Calculated properties

## AgTiF<sub>5</sub> (No. 44)
r2SCAN meta-GGA results
net magnetic moment μ: 0.0 μB per atom

## Sr2FeSnO6 (I4/m)
r2SCAN+U results
net magnetic moment μ: 0.4 μB per atom

## CsNa<sub>2</sub>BSe<sub>3</sub> (No. 59)
r2SCAN+rVV10 results
net magnetic moment μ: 0.0 μB per atom

## AlVO<sub>4</sub> (aluminum vanadate) (No. 12)
r2SCAN meta-GGA results
net magnetic moment μ: 0.0 μB per atom